Relaxed structures from a DFT study of these cases:
- an N vacancy with added H near the interface of HfO2 on GaN(0001)
- an N vacancy near the interface of HfO2 on GaN(0001)

They can include metastable forms and reference structures, such as a clean host or a free molecule. Learned potentials proposed many of the starting structures, and made any amorphous part.

A periodic cell (Ga75H5Hf36N74O73), relaxed in r2SCAN:
263
Lattice="11.4785 0 0 -0.4415 11.47 0 0.3635 -0.1144 23.3649" pbc="T T T"
N 6.725 0.441 0.068
N 8.955 2.63 0.085
N 5.775 3.416 0.079
N 2.566 4.003 0.112
N 10.984 4.749 0.139
N 4.894 6.406 0.122
N 1.841 7.046 0.137
N 10.257 7.888 0.09
N 1.001 10.276 0.102
N 0.58 1.627 0.174
N 7.007 8.654 0.198
N 4.17 9.371 0.204
N 8.015 5.659 0.268
N 9.337 10.951 0.311
N 3.675 1.007 0.364
Ga 4.368 4.598 0.725
Ga 0.56 8.45 0.695
Ga 8.826 9.098 0.709
Ga 8.49 0.872 0.775
Ga 10.737 2.944 0.819
Ga 7.548 3.813 0.781
Ga 1.262 5.287 0.802
Ga 9.841 6.126 0.825
Ga 5.846 10.098 0.832
Ga 2.806 10.623 0.758
Ga 5.401 1.658 0.857
Ga 2.253 2.231 0.902
Ga 6.637 6.881 0.945
Ga 3.557 7.634 0.885
Ga -0.33 11.42 0.974
N 8.475 0.79 2.743
N 4.441 4.603 2.725
N 0.518 8.421 2.701
N 8.891 9.16 2.714
N 5.386 1.571 2.793
N 2.273 2.292 2.835
N 10.683 3.035 2.792
N 7.577 3.843 2.754
N 1.359 5.348 2.764
N 9.783 6.126 2.782
N 6.671 6.882 2.849
N 3.582 7.65 2.816
N 5.836 10.003 2.788
N 2.735 10.7 2.753
N -0.369 11.446 2.873
Ga 6.718 0.302 3.419
Ga 3.615 1.014 3.404
Ga 8.906 2.563 3.407
Ga 5.796 3.365 3.395
Ga 2.694 4.095 3.416
Ga 11.092 4.832 3.425
Ga 8.026 5.614 3.432
Ga 4.892 6.361 3.428
Ga 1.8 7.134 3.399
Ga 10.231 7.92 3.382
Ga 7.141 8.693 3.406
Ga 4.065 9.45 3.393
Ga 0.986 10.168 3.417
Ga 9.314 10.937 3.402
Ga 0.51 1.779 3.463
N 4.058 9.443 5.349
N 6.707 0.272 5.363
N 3.603 1.036 5.357
N 0.503 1.794 5.404
N 8.901 2.554 5.373
N 5.8 3.345 5.352
N 2.695 4.11 5.38
N 11.104 4.85 5.393
N 8.018 5.618 5.385
N 4.915 6.38 5.374
N 1.819 7.146 5.363
N 10.227 7.908 5.358
N 7.145 8.675 5.366
N 0.959 10.189 5.375
N 9.329 10.947 5.36
Ga 11.536 -0.002 5.985
Ga 8.469 0.761 6.009
Ga 5.377 1.545 5.968
Ga 2.275 2.315 5.999
Ga 10.661 3.072 6.036
Ga 7.571 3.829 5.998
Ga 4.465 4.602 6.005
Ga 9.784 6.129 6.024
Ga 6.683 6.898 6.005
Ga 3.589 7.665 5.981
Ga 0.504 8.41 6.02
Ga 8.906 9.17 6.029
Ga 5.823 9.951 5.99
Ga 2.731 10.715 5.977
Ga 1.379 5.385 6.052
N 11.532 0.018 7.936
N 5.388 1.527 7.908
N 3.607 7.679 7.931
N 5.83 9.942 7.94
N 2.727 10.725 7.921
N 8.475 0.736 7.963
N 2.272 2.333 7.953
N 10.664 3.072 8.004
N 7.569 3.815 7.953
N 4.458 4.601 7.951
N 1.374 5.424 8.044
N 9.775 6.117 7.989
N 6.677 6.899 7.968
N 0.499 8.425 7.986
N 8.919 9.162 7.997
Ga 3.617 1.051 8.527
Ga 5.781 3.309 8.547
Ga 0.948 10.229 8.518
Ga 6.695 0.247 8.582
Ga 0.523 1.78 8.595
Ga 8.884 2.519 8.577
Ga 2.693 4.121 8.621
Ga 7.994 5.611 8.58
Ga 4.901 6.382 8.581
Ga 7.144 8.683 8.635
Ga 4.063 9.462 8.561
Ga 9.362 10.942 8.643
Ga 11.09 4.861 8.676
Ga 1.87 7.23 8.7
Ga 10.228 7.885 8.668
N 3.643 1.069 10.447
N 0.981 10.394 10.442
N 6.682 0.218 10.528
N 8.841 2.451 10.546
N 5.748 3.294 10.474
N 7.899 5.575 10.527
N 4.821 6.387 10.544
N 4.048 9.47 10.515
N 0.542 1.776 10.565
N 2.677 4.123 10.577
N 10.233 7.776 10.633
N 7.155 8.687 10.593
N 9.384 10.918 10.617
N 11.003 4.777 10.67
H 0.794 9.481 10.836
Ga 7.499 3.762 11.042
Ga 3.469 7.71 11.05
Ga 2.344 2.29 11.133
Ga 10.611 2.97 11.079
Ga 6.618 6.918 11.127
Ga 2.763 10.787 11.073
Ga 8.423 0.644 11.176
Ga 5.387 1.524 11.167
Ga 4.471 4.577 11.198
Ga 11.553 0.022 11.288
Ga 9.595 6.024 11.329
Ga 5.792 9.95 11.262
Ga 0.516 7.509 11.373
Ga 8.951 9.128 11.365
Ga 1.314 5.182 11.484
O 10.6 2.762 12.942
O 7.532 3.636 12.9
O 0.718 8.608 12.927
H 8.926 9.188 12.915
O 2.527 10.95 12.859
O 5.346 1.285 12.963
O 2.495 2.234 13.005
O 4.891 4.278 13.001
O 6.4 6.915 12.966
O 3.389 7.779 12.967
O 0.325 0.058 13.144
O 8.302 0.586 13.102
O 9.115 6.141 13.111
O 5.634 9.938 13.114
O 2.236 5.06 13.157
Hf 8.815 2.439 13.917
Hf 1.594 6.941 13.871
Hf 0.738 1.92 14.006
Hf 3.898 0.786 14.149
Hf 6.599 5.143 14.065
Hf 5.109 8.059 14.147
Hf 1.223 10.132 14.313
Hf 3.613 4.387 14.565
Hf 6.882 11.059 14.645
O 11.459 5.901 14.653
O 4.816 6.107 14.675
Hf 9.473 6.164 15.043
O 6.806 8.972 14.951
O 8.847 4.103 15.058
O 1.87 0.752 15.168
O 3.079 10.401 15.157
O 1.544 3.336 15.271
O 10.433 1.856 15.39
O 5.559 0.351 15.532
O 7.731 1.675 15.523
O 4.012 2.454 15.51
O 2.465 5.919 15.482
O 1.423 8.235 15.452
O 7.477 6.342 15.628
O 5.933 4.095 15.689
O 11.315 10.136 15.785
O 8.545 10.682 15.864
O 4.284 8.372 16.112
O 9.703 7.913 16.228
Hf 0.733 4.902 16.325
Hf 7.81 8.776 16.638
Hf 10.704 0.156 16.662
Hf 5.977 2.198 16.674
O 10.006 5.21 16.834
Hf 4.191 10.378 16.846
Hf 9.349 3.119 16.913
Hf 2.985 7.142 17.029
Hf 2.499 2.178 17.058
O 6.246 10.14 17.104
Hf 0.003 8.575 17.169
O 4.635 5.828 17.312
O 2.456 4.314 17.369
Hf 6.653 5.46 17.416
O 7.488 3.458 17.534
O 0.714 6.56 17.513
O 0.825 1.169 17.564
O 11.399 3.58 17.616
O 3.538 0.479 17.721
O 6.853 7.492 17.933
O 2.042 8.893 17.87
O 9.778 1.42 18.036
O 4.423 2.803 18.131
O 10.643 10.195 18.183
O 6.106 0.884 18.317
O 8.211 9.537 18.645
Hf 3.826 4.708 18.822
Hf 10.413 5.619 18.838
O 8.434 5.804 18.767
O 4.44 9.785 18.829
O 3.081 6.711 19.087
O 10.449 7.649 19.112
Hf 6.39 10.536 19.133
Hf 11.508 2.247 19.197
O 2.102 2.709 19.332
O 5.869 4.842 19.256
Hf 4.325 1.128 19.62
O 10.046 3.719 19.616
Hf 7.925 7.569 19.714
Hf 2.859 8.918 19.721
Hf 9.656 10.455 19.936
O 11.391 0.557 20.33
O 8.367 0.143 20.403
O 6.456 8.912 20.436
O 2.368 10.721 20.351
O 5.719 0.031 20.717
O 5.552 2.484 20.697
O 1.369 5.116 20.736
O 1.365 7.882 20.849
O 3.909 4.683 20.97
O 10.052 5.899 21.047
O 9.049 8.735 20.998
O 4.008 7.923 21.133
Hf 6.152 4.391 21.172
O 6.899 6.447 21.18
O 11.191 9.848 21.219
O 2.956 1.487 21.329
O 11.642 2.86 21.285
O 7.93 3.395 21.261
Hf 10.854 7.821 21.293
Hf 2.653 6.428 21.435
Hf 7.1 1.307 21.467
Hf 2.11 3.335 21.451
Hf 1.451 -0.064 21.605
Hf 9.97 3.93 21.658
Hf 5.792 8.028 22.059
H 8.272 5.782 22.642
H 3.979 0.999 22.711
H 9.797 10.847 22.663

A periodic cell (Ga75H5Hf36N74O73, charge -2), relaxed in r2SCAN:
263
Lattice="11.4785 0 0 -0.4415 11.47 0 0.3635 -0.1144 23.3649" pbc="T T T"
N 6.703 0.403 0.079
N 8.926 2.578 0.059
N 5.769 3.343 0.066
N 2.558 3.959 0.089
N 10.96 4.712 0.128
N 4.892 6.355 0.086
N 1.824 7.01 0.108
N 10.238 7.859 0.084
N 0.986 10.236 0.107
N 0.55 1.565 0.163
N 6.986 8.62 0.205
N 4.157 9.331 0.195
N 7.992 5.62 0.26
N 9.309 10.909 0.311
N 3.655 0.957 0.36
Ga 4.363 4.545 0.703
Ga 0.543 8.413 0.692
Ga 8.801 9.061 0.71
Ga 8.463 0.825 0.784
Ga 10.711 2.891 0.794
Ga 7.531 3.768 0.772
Ga 1.247 5.245 0.773
Ga 9.816 6.095 0.811
Ga 5.822 10.062 0.843
Ga 2.787 10.575 0.762
Ga 5.377 1.603 0.874
Ga 2.227 2.184 0.874
Ga 6.612 6.841 0.942
Ga 3.55 7.586 0.859
Ga -0.358 11.366 0.971
N 8.436 0.742 2.747
N 7.541 3.797 2.744
N 4.415 4.557 2.701
N 1.325 5.296 2.733
N 0.484 8.374 2.684
N 8.847 9.119 2.706
N 2.707 10.65 2.747
N 5.348 1.525 2.805
N 2.238 2.237 2.809
N 10.643 2.979 2.764
N 9.738 6.08 2.758
N 6.629 6.839 2.842
N 3.551 7.601 2.787
N 5.796 9.958 2.795
N 11.07 11.397 2.864
Ga 6.678 0.255 3.436
Ga 3.575 0.963 3.413
Ga 8.867 2.517 3.406
Ga 5.76 3.322 3.402
Ga 2.665 4.04 3.391
Ga 11.048 4.781 3.391
Ga 7.982 5.57 3.431
Ga 4.85 6.316 3.432
Ga 1.769 7.083 3.38
Ga 10.188 7.874 3.362
Ga 7.1 8.647 3.418
Ga 4.025 9.395 3.406
Ga 0.954 10.124 3.407
Ga 9.279 10.891 3.409
Ga 0.474 1.729 3.453
N 2.661 4.046 5.339
N 11.032 4.793 5.342
N 1.764 7.089 5.326
N 10.158 7.861 5.312
N 0.919 10.149 5.344
N 6.654 0.223 5.373
N 3.557 0.977 5.361
N 0.459 1.739 5.387
N 8.844 2.507 5.363
N 5.748 3.303 5.354
N 7.949 5.575 5.377
N 4.852 6.339 5.372
N 7.086 8.628 5.371
N 4.001 9.382 5.356
N 9.286 10.902 5.357
Ga 8.422 0.712 6.015
Ga 5.325 1.503 5.986
Ga 2.231 2.265 6
Ga 10.612 3.016 6.02
Ga 7.518 3.787 6.011
Ga 4.41 4.566 6.019
Ga 1.32 5.31 5.991
Ga 9.726 6.087 5.999
Ga 6.612 6.854 6.031
Ga 3.513 7.609 6.024
Ga 0.439 8.367 5.972
Ga 8.855 9.122 6.03
Ga 5.758 9.9 6.012
Ga 2.678 10.654 6.005
Ga 11.061 11.409 5.998
N 5.331 1.497 7.923
N 2.226 2.274 7.944
N 1.285 5.292 7.919
N 9.696 6.08 7.945
N 0.391 8.392 7.872
N 2.669 10.659 7.943
N 11.056 11.42 7.942
N 8.421 0.689 7.959
N 10.604 2.996 7.97
N 7.506 3.779 7.96
N 4.393 4.58 7.961
N 6.582 6.864 7.992
N 3.477 7.616 7.968
N 8.848 9.125 7.983
N 5.748 9.898 7.954
Ga 3.558 0.985 8.54
Ga 6.639 0.206 8.587
Ga 0.478 1.714 8.592
Ga 8.83 2.477 8.575
Ga 5.707 3.293 8.577
Ga 2.625 4.078 8.618
Ga 11.007 4.806 8.616
Ga 7.929 5.588 8.59
Ga 7.082 8.654 8.64
Ga 3.986 9.38 8.627
Ga 0.891 10.124 8.581
Ga 9.32 10.897 8.643
Ga 4.784 6.367 8.664
Ga 1.661 7.092 8.683
Ga 10.175 7.843 8.66
N 6.666 0.228 10.527
N 3.58 1.017 10.457
N 8.808 2.435 10.536
N 5.674 3.316 10.502
N 7.865 5.585 10.534
N 0.932 10.056 10.511
N 0.512 1.68 10.558
N 2.595 4.13 10.573
N 10.891 4.735 10.567
N 4.728 6.429 10.638
N 10.249 7.787 10.615
N 7.126 8.69 10.593
N 4.06 9.472 10.577
N 9.361 10.895 10.613
Ga 0.884 7.982 10.921
Ga 10.605 2.936 11.041
Ga 7.459 3.759 11.023
Ga 5.335 1.517 11.131
Ga 2.294 2.291 11.099
Ga 6.561 6.921 11.109
Ga 2.66 10.706 11.075
Ga 8.417 0.638 11.163
Ga 4.36 4.623 11.311
Ga 1.172 5.413 11.253
Ga 9.621 6.063 11.291
Ga 3.376 7.796 11.341
Ga 8.949 9.086 11.303
Ga 5.785 9.968 11.276
Ga 11.157 11.325 11.279
O 5.381 1.33 12.936
O 10.654 2.774 12.919
O 7.625 3.645 12.874
H 9.041 9.15 12.879
O 2.564 10.93 12.893
O 2.511 2.199 12.97
O 5.094 4.353 13.049
O 6.464 6.997 12.959
O 8.361 0.62 13.104
O 9.079 6.12 13.117
O 0.452 8.626 13.136
H 10.96 8.676 13.129
O 5.764 10.016 13.149
O 0.367 0.028 13.159
O 2.692 5.218 13.154
O 3.439 8.096 13.375
Hf 1.726 6.896 13.713
Hf 8.889 2.474 13.891
Hf 0.777 1.907 13.963
Hf 6.788 5.228 13.997
Hf 3.942 0.841 14.11
Hf 5.247 8.148 14.222
Hf 1.354 10.154 14.422
O 0.066 5.924 14.621
Hf 6.97 11.117 14.647
Hf 3.866 4.546 14.67
O 5.008 6.222 14.754
O 8.901 4.146 15.027
Hf 9.574 6.199 15.029
O 6.947 9.054 14.99
O 1.911 0.768 15.187
O 3.191 10.506 15.227
O 1.524 3.32 15.274
O 10.484 1.883 15.391
O 5.664 0.433 15.512
O 7.828 1.743 15.547
O 4.079 2.491 15.496
O 2.518 5.966 15.488
O 1.53 8.251 15.497
O 6.016 4.147 15.644
O 7.586 6.388 15.643
O -0.091 10.163 15.823
O 8.638 10.742 15.894
O 9.777 7.955 16.21
O 4.404 8.488 16.209
Hf 0.806 4.933 16.288
Hf 6.034 2.263 16.639
Hf 10.779 0.202 16.663
Hf 7.915 8.845 16.674
O 10.035 5.226 16.812
Hf 9.385 3.148 16.883
Hf 4.32 10.509 16.884
Hf 2.545 2.213 17.002
Hf 3.026 7.276 16.958
O 6.356 10.207 17.148
Hf 0.056 8.594 17.182
O 2.505 4.308 17.333
O 4.669 5.845 17.261
Hf 6.707 5.514 17.377
O 7.532 3.508 17.528
O 0.697 6.569 17.541
O 0.875 1.226 17.574
O 3.552 0.526 17.742
O 11.445 3.665 17.657
O 6.914 7.539 17.93
O 2.032 8.935 17.907
O 9.838 1.465 18.042
O 4.491 2.863 18.097
O 10.673 10.224 18.203
O 6.085 0.887 18.279
O 8.254 9.576 18.691
Hf 3.853 4.779 18.773
Hf 10.473 5.62 18.817
O 8.479 5.825 18.754
O 4.482 9.834 18.85
O 3.116 6.765 19.029
O 10.419 7.661 19.134
Hf 11.552 2.286 19.187
O 5.898 4.918 19.239
Hf 6.43 10.581 19.179
O 2.199 2.722 19.328
Hf 4.343 1.216 19.589
O 10.068 3.732 19.626
Hf 7.987 7.588 19.703
Hf 2.898 8.957 19.716
Hf 9.686 10.501 19.951
O 11.428 0.595 20.332
O 8.383 0.206 20.432
O 6.484 8.937 20.448
O 2.376 10.724 20.387
O 5.738 0.108 20.721
O 5.58 2.549 20.661
O 1.381 5.139 20.659
O 1.368 7.912 20.824
O 3.921 4.73 20.945
O 9.064 8.772 21.024
Hf 6.159 4.456 21.14
O 10.08 5.909 21.058
O 4.025 7.918 21.119
O 6.945 6.475 21.172
O 11.197 9.876 21.234
O 2.974 1.5 21.346
O 0.221 2.896 21.277
O 7.936 3.458 21.266
Hf 10.857 7.843 21.287
Hf 2.169 3.361 21.392
Hf 2.638 6.456 21.397
Hf 7.102 1.373 21.508
Hf 1.46 -0.041 21.625
Hf 9.99 3.947 21.649
Hf 5.81 8.023 22.043
H 8.244 5.743 22.634
H 3.982 0.947 22.705
H 9.768 10.803 22.664

A periodic cell (Ga75H5Hf36N74O73, charge -2), relaxed in r2SCAN:
263
Lattice="11.4785 0 0 -0.4415 11.47 0 0.3635 -0.1144 23.3649" pbc="T T T"
N 6.708 0.431 0.067
N 0.57 1.62 0.135
N 8.907 2.609 0.058
N 5.751 3.405 0.066
N 2.556 4.01 0.137
N 4.875 6.406 0.113
N 10.257 7.879 0.071
N 0.991 10.273 0.099
N 10.946 4.739 0.153
N 1.844 7.058 0.159
N 7 8.644 0.201
N 4.16 9.365 0.188
N 3.642 1.004 0.302
N 7.988 5.648 0.257
N 9.319 10.945 0.295
Ga 4.355 4.596 0.726
Ga 0.546 8.451 0.698
Ga 8.823 9.085 0.693
Ga 2.791 10.614 0.745
Ga 8.465 0.855 0.784
Ga 5.371 1.647 0.838
Ga 10.696 2.924 0.787
Ga 7.517 3.801 0.775
Ga 1.233 5.293 0.8
Ga 9.81 6.129 0.816
Ga 5.829 10.088 0.835
Ga 2.233 2.228 0.888
Ga 3.555 7.639 0.899
Ga -0.344 11.411 0.949
Ga 6.616 6.869 0.952
N 8.435 0.767 2.741
N 7.537 3.825 2.744
N 4.414 4.594 2.716
N 0.483 8.406 2.691
N 8.854 9.147 2.696
N 2.709 10.684 2.735
N 5.344 1.553 2.775
N 2.24 2.264 2.813
N 10.64 3.002 2.761
N 1.318 5.33 2.754
N 9.732 6.114 2.763
N 6.628 6.868 2.849
N 3.55 7.637 2.816
N 5.796 9.984 2.787
N 11.074 11.429 2.846
Ga 6.673 0.284 3.422
Ga 3.578 0.991 3.411
Ga 8.864 2.543 3.403
Ga 5.756 3.347 3.397
Ga 2.663 4.07 3.393
Ga 11.039 4.808 3.392
Ga 7.98 5.597 3.435
Ga 4.849 6.349 3.448
Ga 1.764 7.117 3.396
Ga 10.191 7.905 3.37
Ga 7.106 8.678 3.413
Ga 4.025 9.43 3.414
Ga 0.954 10.154 3.406
Ga 9.283 10.917 3.398
Ga 0.472 1.756 3.452
N 5.747 3.322 5.348
N 2.662 4.064 5.335
N 11.021 4.815 5.339
N 1.759 7.108 5.34
N 10.164 7.886 5.323
N 0.916 10.162 5.349
N 9.284 10.923 5.347
N 6.65 0.246 5.36
N 3.557 0.998 5.358
N 0.458 1.759 5.384
N 8.838 2.527 5.357
N 7.947 5.598 5.379
N 4.848 6.364 5.385
N 7.088 8.653 5.366
N 3.997 9.402 5.361
Ga 8.418 0.732 6.006
Ga 5.326 1.525 5.983
Ga 2.229 2.287 5.999
Ga 10.606 3.037 6.013
Ga 7.515 3.808 6.008
Ga 4.409 4.584 6.015
Ga 1.315 5.322 5.988
Ga 9.723 6.112 6.003
Ga 6.612 6.878 6.031
Ga 3.503 7.627 6.043
Ga 0.443 8.379 6.005
Ga 8.856 9.145 6.031
Ga 5.757 9.923 6.006
Ga 2.676 10.675 6.003
Ga 11.057 11.429 5.992
N 11.491 -0.04 7.934
N 8.415 0.702 7.95
N 5.331 1.515 7.918
N 2.223 2.288 7.942
N 1.276 5.275 7.903
N 9.691 6.107 7.948
N 0.403 8.386 7.921
N 5.743 9.916 7.944
N 2.666 10.673 7.939
N 10.592 3.009 7.959
N 7.504 3.797 7.957
N 4.396 4.591 7.953
N 6.58 6.883 7.987
N 3.458 7.623 7.989
N 8.85 9.141 7.982
Ga 3.557 1.001 8.526
Ga 6.635 0.22 8.583
Ga 0.466 1.73 8.575
Ga 8.825 2.489 8.568
Ga 5.707 3.311 8.574
Ga 2.633 4.094 8.623
Ga 10.994 4.818 8.606
Ga 7.926 5.607 8.586
Ga 7.078 8.675 8.631
Ga 3.983 9.391 8.621
Ga 0.89 10.141 8.572
Ga 9.312 10.912 8.642
Ga 4.783 6.376 8.655
Ga 10.169 7.863 8.685
Ga 1.638 7.056 8.753
N 3.575 1.04 10.439
N 6.659 0.244 10.523
N 0.49 1.704 10.535
N 8.811 2.449 10.525
N 5.689 3.328 10.504
N 7.857 5.608 10.531
N 0.923 10.121 10.501
N 2.63 4.162 10.587
N 10.868 4.772 10.557
N 4.737 6.429 10.621
N 7.112 8.713 10.574
N 4.057 9.486 10.569
N 9.347 10.912 10.609
N 10.226 7.829 10.653
Ga 10.603 2.974 11.036
Ga 7.475 3.773 11.012
Ga 5.328 1.532 11.12
Ga 2.272 2.312 11.051
Ga 1.168 5.568 11.103
Ga 6.551 6.951 11.089
Ga 0.755 8.202 11.113
Ga 2.671 10.732 11.054
Ga 8.408 0.656 11.16
Ga 4.427 4.627 11.33
Ga 9.601 6.087 11.3
Ga 3.344 7.776 11.272
Ga 8.912 9.121 11.348
Ga 5.777 9.982 11.27
Ga 11.131 11.357 11.263
O 5.341 1.36 12.918
O 2.399 2.249 12.917
O 10.628 2.733 12.907
O 7.62 3.632 12.861
O 6.463 7.04 12.939
H 8.855 9.217 12.903
O 2.56 10.94 12.868
H 2.43 4.06 13.012
O 0.352 -0.05 13.15
O 8.343 0.609 13.105
O 5.12 4.462 13.126
O 8.988 6.086 13.132
O 0.659 8.532 13.053
O 5.748 10.027 13.152
O 3.479 7.905 13.329
O 2.661 4.925 13.393
Hf 1.704 6.867 13.689
Hf 0.724 1.822 13.939
Hf 8.866 2.462 13.888
Hf 6.88 5.284 13.957
Hf 3.97 0.768 14.12
Hf 5.238 8.166 14.203
Hf 1.318 10.039 14.325
O 0.075 5.859 14.571
Hf 7.003 11.072 14.659
O 5.196 6.279 14.858
O 8.905 4.138 15.018
Hf 4.085 4.62 14.994
Hf 9.615 6.234 15.021
O 6.954 9.022 14.983
O 3.214 10.376 15.147
O 2.018 0.767 15.154
O 1.346 3.185 15.284
O 10.437 1.805 15.375
O 5.665 0.355 15.519
O 4.164 2.472 15.481
O 2.547 5.982 15.469
O 1.47 8.211 15.498
O 7.803 1.71 15.553
O 6.105 4.13 15.668
O 7.658 6.419 15.709
O -0.026 10.217 15.827
O 8.635 10.685 15.931
Hf 0.821 4.869 16.227
O 9.81 7.964 16.211
O 4.382 8.397 16.246
Hf 10.736 0.168 16.687
Hf 6.071 2.19 16.667
Hf 7.875 8.71 16.683
O 10.055 5.249 16.762
Hf 4.304 10.396 16.845
Hf 2.54 2.068 16.855
Hf 9.391 3.143 16.865
Hf 2.984 7.201 17.013
O 2.568 4.154 17.13
O 6.351 10.125 17.146
O 4.567 5.633 17.167
Hf 0.092 8.59 17.154
Hf 6.671 5.471 17.385
O 0.768 6.516 17.493
O 0.894 1.238 17.621
O 7.544 3.479 17.555
O 11.389 3.676 17.63
O 3.559 0.412 17.704
O 2.067 8.905 17.921
O 9.836 1.482 18.036
O 6.82 7.483 17.987
O 4.386 2.701 18.166
O 10.696 10.21 18.192
O 6.169 0.868 18.293
Hf 10.472 5.626 18.747
O 8.482 5.839 18.68
O 8.29 9.478 18.674
Hf 3.73 4.6 18.79
O 4.497 9.874 18.872
O 3.101 6.638 19.039
O 10.587 7.643 19.106
Hf 11.547 2.346 19.199
O 5.805 4.836 19.213
Hf 6.485 10.516 19.156
O 1.98 3.251 19.417
Hf 4.4 1.018 19.59
O 10.065 3.788 19.619
Hf 2.921 8.939 19.735
Hf 7.979 7.523 19.758
Hf 9.732 10.455 19.936
O 11.474 0.583 20.29
O 8.439 0.156 20.405
O 2.486 10.733 20.423
O 6.53 8.91 20.466
O 5.82 0.02 20.733
O 5.575 2.447 20.691
O 1.461 7.956 20.865
O 3.855 4.693 20.97
O 9.932 5.969 21.015
O 9.127 8.72 20.993
O 2.876 1.576 21.14
Hf 6.1 4.373 21.12
O 1.214 5.286 21.06
O 4.078 7.918 21.08
O 7.917 3.433 21.237
O 6.889 6.42 21.169
O 11.247 9.852 21.204
O 11.573 2.871 21.305
Hf 10.932 7.79 21.259
Hf 7.161 1.328 21.479
Hf 2.026 3.413 21.491
Hf 2.699 6.454 21.483
Hf 1.48 -0.033 21.586
Hf 9.937 4.002 21.642
Hf 5.815 8.019 22.062
H 8.22 5.772 22.634
H 9.765 10.851 22.647
H 3.978 1.001 22.65
